Calculated properties

Formula	Space group	Theory	Result
MgLiCuGeSTe3	P1	DFT (PBEsol)	average volume per atom 26.3 Å^3/atom
CdHgZn4Se6	P3m1	PET-OMAD-S+D3(BJ) (machine-learned potential)	K0 62 GPa